First-principles data

O$_{8}$Si$_{2}$TiZr (space group I$\bar{4}$m2) by PET-MAD-S 1.6+D3(BJ) (machine-learned potential) → energy of mixing from ZrSiO4 and TiSiO4 in the I41/amd structure 23.63 meV/atom